Simulation summary

r²SCAN+rVV10 run on free-standing (001) slab of monoclinic (P21/c) HfO2 with 2 cation layers, with 2 adsorbed H2O per face in a 26 Å² surface unit cell (remark: this method missed its lab check) finished: surface formation energy (mean of both faces, relative to the crystal and free H2O at 0 K) = -0.05 J/m^2, integral adsorption energy per H2O, starting from the uncovered film (negative for exothermic uptake) = -1.885 eV
LAK on r²SCAN geometries run on a-InGaZnO4 at a low density of 4.75 g/cm³, In atom (neighbours O at 2.09, 2.16, 2.18, 2.35 and 2.39 Å; nearest metal In at 3.15 Å; 2.32 Å from the defect) at an O vacancy (charge +1; the missing O was bonded to 3 In and 1 Ga; nearest metals In at 2.3 Å, Ga at 2.3 Å, In at 2.4 Å, In at 2.5 Å and In at 3.6 Å) (remark: not checked against measurements; a learned potential made the glass; the isotropic part lacks core polarization; this form is never the stable one in HSE06) finished: A_iso(¹¹⁵In) = 977 MHz, smallest-magnitude principal value of the ¹¹⁵In hyperfine tensor = 927 MHz, principal hyperfine parameter Aii of ¹¹⁵In (second largest in magnitude) = 928 MHz, principal value of A(¹¹⁵In) with the largest magnitude = 1077 MHz
ωB97M-V//ωB97X-D3(BJ) run on gaseous SO2Cl, name: chlorodioxosulfur finished: electron affinity E(optimized neutral) − E(optimized anion) = 4.18 eV
r²SCAN+rVV10 run on organosilica glass (SiCOH) with Si:CH3 = 3:2 (model composition Si27C18O45H54), reaction Si-CH3 + CH3OH → Si-OCH3 + CH4 of one molecule with one Si-CH3 bond, initial state with the molecule beside one typical 1.83 Å bond, which joins the target Si (neighbors: 3 O, 1 C) to the leaving C (neighbors: 3 H, 1 Si, angles to this bond 109°, 111° and 112°) (remark: the glass is a bond-switching model) finished: Bader charge on the attacked Si atom = 3.16 e, leaving C Bader charge = -0.79 e, Bader effective charge of the O atom originating from the molecule = -1.20 e, Bader charge of the transferred hydrogen = 0.63 e
DFT-r2SCAN run on cubic RhAl in Pm-3m finished: length of lattice vector a = 2.979 Å [measured: a = 2.99 Å (CsCl type)]
rev-vdW-DF2//r²SCAN+rVV10 run on clean Ru(0001) surface, reaction Hf(NMe2)4 → C8H23HfN4* + H* (by C-H scission; Hf(NMe2)4 = tetrakis(dimethylamido)hafnium) at a full inhibitor layer of benzenethiol (bound by PhSH → C6H5* + S* + ½ H2; 1.9 per nm²), less one molecule per cell,, surface cell area 1.57 nm² (remark: not checked against measurements) finished: TS energy relative to separated reactants = -0.84 eV, ETS − EIS, with the adsorbed state as initial state (IS) = 0.48 eV, ΔETS, inhibited minus uninhibited surface, each at its best site = 1.99 eV, energy of the adsorbed products relative to the separated reactants = -1.73 eV
LAK on r²SCAN geometries run on a-In-Ga-O (cation ratio In:Ga = 1:1), Ga atom (bonded to 4 O; to 5 O without the defect; 2.35 Å from the defect) at interstitial H (charge +1; as a hydroxyl; nearest metals Ga at 2.3 Å, Ga at 2.3 Å, Ga at 2.5 Å, Ga at 2.9 Å and In at 3.2 Å) (remark: such values missed their lab check; a learned potential made the glass) finished: gallium-71 quadrupolar coupling C_Q = -13.6 MHz
r²SCAN+rVV10 run on hydrogenated amorphous silicon carbon nitride (SiCN:H) with 39 at.% H (model composition Si36N22C28H54), reaction Si-N + H2 → Si-H + H-N of one molecule with one Si-N bond, N bound to 3 Si is displaced from Si with 1 N and 3 C ligands, at a single representative 1.77 Å bond forming Si–N–Si angles of 113° and 119° (remark: this method missed its lab check on reaction energies; the glass is a bond-switching model) finished: change in Gibbs free energy on reaction at 1 bar per gaseous species and 25 °C = 1.78 eV, change in Gibbs free energy on reaction at 1 bar per gaseous species and 400 °C = 2.25 eV, change in Gibbs free energy on reaction at 1 bar per gaseous species and 900 °C = 2.88 eV
LAK on r²SCAN geometries run on amorphous In-Ga-Zn oxide (In:Ga:Zn = 4:2:3), In atom (bonded to 5 O; 3.61 Å from the defect) at an O vacancy (charge +2; the missing O was bonded to 1 In, 1 Ga and 1 Zn; nearest metals Zn at 2.2 Å, In at 2.2 Å, Ga at 2.3 Å, Zn at 3.3 Å and In at 3.4 Å) (remark: such values missed their lab check, which had only other elements; a learned potential made the glass) finished: indium-115 quadrupolar coupling C_Q = 165 MHz
harmonic transition-state theory on optB88-vdW//rev-vdW-DF2 run on ligand-loss step on N/Ti-terminated TiN(100) (Ti(CH3CH(CH3)OH)(NH2)* → Ti(NH2)* + CH3CH(CH3)OH*) (remark: the same calculation in rev-vdW-DF2 missed its lab check on barriers; only an estimate, as no saddle converged; a reactant or product has no intact minimum) finished: log10 of the backward rate constant in site⁻¹ s⁻¹ at 300 °C and unit coverages = 10.9
scalar-relativistic Hartree-Fock run on isolated neutral N–I diatomic system, state: lowest found, energy reference: free atoms (remark: not checked against measurements) finished: pair interaction energy at an interatomic distance of 0.2 Å = 6948.5 eV, pair interaction energy at an interatomic distance of 0.25 Å = 4297.8 eV, pair interaction energy at an interatomic distance of 0.3 Å = 2833.1 eV, pair interaction energy at an interatomic distance of 0.35 Å = 1978.3 eV, pair interaction energy at an interatomic distance of 0.4 Å = 1435.2 eV, pair interaction energy at an interatomic distance of 0.45 Å = 1058.9 eV
ωB97X-D3(BJ) run on transition structure for CoH(NH2)(CO)2(NO) formation from Co(CO)2(NO) and NH3 by gas-phase oxidative addition, on the S = 0 spin surface (remark: spin-contaminated) finished: imaginary-mode wavenumber (magnitude) = 598 cm⁻¹, net charge of the first reactant fragment from Hirshfeld population analysis = 0.17 e, magnitude of the net spin population on the first reactant's atoms = 0.10
CCSD(T)//ωB97X-D3(BJ) run on SbBr2⁻ + Cl dissociation channel of electron attachment to an isolated SbClBr2 molecule (remark: not checked against measurements; a ground state's spin is unsure) finished: thermodynamic threshold energy at 0 K = 1.28 eV
RPBE//r²SCAN+rVV10 run on α-cristobalite SiO2(101) with 4.9 single silanols per nm², etch step (*O)3SiH + HF(g) + H2O(g) → (*O)3SiF + H2(g) + H2O(g) (HF replacing H, with H2O as the proton's relay), 1.63 nm² cell (remark: r2SCAN+rVV10 missed its lab check on barriers) finished: E(TS) − E(adsorbed reactants) = 1.70 eV, barrier height relative to the separated reactants = 0.91 eV, activation energy of the reverse reaction starting from the adsorbed products = 2.46 eV
ωB97M-V//ωB97X-D3(BJ) run on gaseous GaHBr, name: bromohydridogallium finished: cation relaxation energy (E_relaxed − E_neutral geometry) = -1.16 eV, energy change of the anion on relaxation from the neutral geometry = -0.55 eV
binary-encounter-Bethe (BEB) theory on Hartree-Fock orbitals with an ωB97M-V threshold run on gaseous Bi(OMe), name: methoxobismuth (remark: not checked against measurements) finished: Maxwellian electron-impact ionization rate coefficient at Te = 2 eV = 7.3e-16 m³/s, Maxwellian electron-impact ionization rate coefficient at Te = 3 eV = 4e-15 m³/s, Maxwellian electron-impact ionization rate coefficient at Te = 5 eV = 1.9e-14 m³/s, Maxwellian electron-impact ionization rate coefficient at Te = 10 eV = 7.8e-14 m³/s
r²SCAN ΔSCF run on MgO, oxygen divacancy (VO–VO), charge 0, atom: O with 6 Mg at 2.10 to 2.11 Å, 3.0 Å from the defect (remark: such values missed their lab check) finished: EB(O 1s) − EB(O 1s, perfect crystal) = -0.11 eV, initial-state contribution to the O 1s core-level shift relative to the perfect crystal = 0.04 eV, core-hole screening component of the oxygen 1s XPS chemical shift vs. the defect-free crystal = -0.15 eV
DFT-r2SCAN run on a-Ga-Zn-O (cation ratio Ga:Zn = 1:2), O atom (bonded to 1 Ga and 3 Zn; 3.92 Å from the defect) at interstitial H (charge -1; as H on metal; nearest metals Zn at 1.7 Å, Zn at 1.7 Å, Zn at 2.8 Å, Ga at 2.8 Å and Zn at 3.1 Å) (remark: not checked against measurements; a learned potential made the glass; usually not the lowest form at this charge; without the cell's charged background, about 0.2 eV higher per unit of positive charge; with the core hole its sign may differ) finished: initial-state chemical shift of the O 1s binding energy from its mean in the defect-free film = -0.40 eV, ΔEB(O 1s, initial state) with respect to the same site in the defect-free cell = -0.08 eV
PBE0-D3(BJ) on r²SCAN+rVV10 geometries run on amorphous Si2N2O, reaction Si-O + HCl → Si-Cl + H-O of one molecule with one Si-O bond, at one 1.63 Å bond picked as typical, with the attacked Si bonded to 2 O and 2 N, and the leaving O to 2 Si at an angle of 135° to the bond (remark: a learned potential made the glass; the molecule splits at another bond first) finished: theoretical Eg (supercell, Γ, product state) = 5.41 eV
LAK on r²SCAN geometries run on amorphous Ga2O3, O atom (bonded to 3 Ga; 3.81 Å from the defect) at interstitial H (charge +1; as a hydroxyl; nearest metals Ga at 2.4 Å, Ga at 2.5 Å, Ga at 2.7 Å, Ga at 3.1 Å and Ga at 3.3 Å) (remark: such values missed their lab check; a learned potential made the glass; includes a lasting rearrangement of the glass) finished: ¹⁷O quadrupolar coupling constant C_Q = 4.78 MHz
PBEsol ΔSCF on r²SCAN+rVV10 geometries run on clean Mo(110) surface, Si atom (in C3H9Si; bonded to 3 C, and to 3 Mo of the surface) of reacted SiMe3Cl (split into C3H9Si (on Mo) and Cl (on Mo)), surface coverage 0.89 nm⁻² (remark: not checked against measurements; other products may be lower) finished: Si 2p3/2 core-level shift relative to Si bonded to 3 C and Cl in gas-phase SiMe3Cl (adsorbate-free surface's work function added) = -2.27 eV
PBEsol + defect scattering theory run on cubic Al3Sc in Pm-3m, S dopant on an Al site (SAl) (remark: not checked against measurements) finished: residual resistivity per atomic percent in the dilute limit = 18.1 μΩ cm per at.%
rev-vdW-DF2 run on Ta(N(CH3)2)4(NH2) adsorbed on N-terminated ε-TaN(10-11) (remark: some starts fell apart, so it may be short-lived) finished: net charge of the adsorbed species by Bader analysis = -0.30 e, Δφ on adsorption at 1.96 nm² per adsorbate = -1.08 eV, ω_max of the adsorbate (harmonic) = 3403 cm⁻¹
DFT-PBEsol run on orthorhombic TiSi2 in Cmcm, H substituting for Si in an off-center position, 4c Si position, closest atom Si at 2.38 Å (remark: not checked against measurements) finished: E_f − E_f,min for H sites, Ti-rich limit bounded by zero native defect formation energy = 0.00 eV, E_f − E_f,min for H sites, Si-rich limit bounded by zero native defect formation energy = 0.78 eV, formation energy relative to the most stable H site, at the midpoint of the chemical potential range = 0.00 eV